Calculated properties

DD-PBE0 on HSE06 geometries predicts that Ga on Hf's site next to La on Hf's site in HfZrO4 [Pc] (polar orthorhombic phase, Hf and Zr in alternate (001) planes, charge -1, spin 1/2, about C1 symmetry, nucleus: Ga with 4 O at 1.88 to 1.93 Å, part of the defect, 2.81 Å from the atom with the most spin) (remark: this charge is never the stable one) has a ⁶⁹Ga quadrupolar coupling constant CQ of -31.9 MHz and a spin density integrated over the atom's Voronoi cell of -0.006 electrons.

HSE gives Mn on Ga's site next to P on N's site in wurtzite GaN [P63mc] (charge +1, spin 3/2, about Cs symmetry, nucleus: Ga with 4 N at 1.93 to 1.95 Å, 3.29 Å from the atom with the most spin, mean of 2 alike) a ⁶⁹Ga quadrupolar coupling constant CQ of 6.74 MHz, a η_EFG of 0.84, a spin density integrated over the atom's Voronoi cell of 0.011 electrons, a s-projected spin magnetization within the atom's PAW sphere of 0.004 electrons, an integrated p spin density inside the atomic PAW sphere of 0.006 electrons and a Nd↑ − Nd↓ in the atom's PAW sphere of 0.002 electrons.

HSE gives the S_O–S_O center in β-Ga2O3 [C2/m] (charge +1, spin 1/2, on the O site with 3 Ga at a mean 1.91 Å and the O site with 3 Ga at a mean 1.91 Å, about Ci symmetry, nucleus: Ga with 5 O at 1.93 to 2.09 Å and 1 S at 2.36 Å, 2.36 Å from the atom with the most spin, mean of 2 alike) (remark: this charge is never the stable one) a ⁶⁹Ga quadrupolar coupling constant CQ of 6.92 MHz, a η_EFG of 0.78, a spin density integrated over the atom's Voronoi cell of 0.051 electrons, a s-projected spin magnetization within the atom's PAW sphere of 0.011 electrons, an integrated p spin density inside the atomic PAW sphere of 0.019 electrons and a Nd↑ − Nd↓ in the atom's PAW sphere of 0.011 electrons.

DD-PBE0 on HSE06 geometries predicts that Ga on Si's site next to interstitial Li in α-quartz SiO2 [P3221] (charge +1, spin 1/2, about C1 symmetry, nucleus: Ga with 4 O at 1.74 to 1.93 Å and 1 Li at 2.63 Å, part of the defect, 1.93 Å from the atom with the most spin) (remark: HSE06, which gave the structure, may spread the hole too far) has a ⁶⁹Ga quadrupolar coupling constant CQ of -46.6 MHz and a spin density integrated over the atom's Voronoi cell of -0.005 electrons.

DD-PBE0 on HSE06 geometries predicts that the B_Mg–Ga_Mg center in MgO [Fm-3m] (charge +1, spin 1/2, about Cs symmetry, nucleus: Ga with 6 O at 1.96 to 2.13 Å, part of the defect, 3.47 Å from the atom with the most spin) (remark: this charge is never the stable one) has a ⁶⁹Ga quadrupolar coupling constant CQ of -9.72 MHz and a spin density integrated over the atom's Voronoi cell of -0.001 electrons.

HSE gives the N_O–V_In center in InGaZnO4 [P2/m] (Ga and Zn ordered in rows, charge -1, spin 1/2, on the In site with 6 O at a mean 2.19 Å and the O site with 1 Ga and 3 In at a mean 2.15 Å, about C1 symmetry, nucleus: Ga with 4 O at 1.83 to 2.09 Å and 1 N at 2.00 Å, 2.0 Å from the atom with the most spin) (remark: this charge is never the stable one) a ⁶⁹Ga quadrupolar coupling constant CQ of -21.9 MHz, a η_EFG of 0.43, a spin density integrated over the atom's Voronoi cell of 0.000 electrons, a s-projected spin magnetization within the atom's PAW sphere of -0.004 electrons, an integrated p spin density inside the atomic PAW sphere of -0.004 electrons and a Nd↑ − Nd↓ in the atom's PAW sphere of 0.004 electrons.

r2SCAN on HSE06 geometries predicts that the Al_Ge–Ga_Ge center in rutile GeO2 [P42/mnm] (charge -1, spin 1/2, about Cs symmetry, nucleus: Ga with 6 O at 1.89 to 2.05 Å, part of the defect, 2.05 Å from the atom with the most spin) has a ⁶⁹Ga quadrupolar coupling constant CQ of -12.7 MHz and a spin density integrated over the atom's Voronoi cell of -0.006 electrons.